DFT results

According to rev-vdW-DF2//r2SCAN+rVV10, the reaction Sn-O-H* + TiCl4 → Sn-O-TiCl3* + HCl (next cycle's ligand exchange; following O-H* + SnCl4 → O-SnCl3* + HCl and then O-SnCl3* + H2O → O-SnCl2(OH)* + HCl and then O-SnCl2(OH)* + H2O → O-SnCl(OH)2* + HCl and then O-SnCl(OH)2* + H2O → O-Sn(OH)3* + HCl; the grafted Sn is bonded to one O and one OH of the surface) on α-cristobalite SiO2(101) with 4.9 single silanols per nm² (1.63 nm² cell) (remark: r2SCAN+rVV10 missed its lab check on barriers; a lower path may exist; the starting surface has a lower form) has a reaction barrier with respect to the adsorbed initial state of 0.58 eV, an energy of the activated complex with the isolated reactants taken as zero of -0.41 eV, a reverse energy barrier from the product state before desorption of 0.18 eV and a largest energy rise from any state to any later state along the reaction coordinate, including product desorption of 0.83 eV.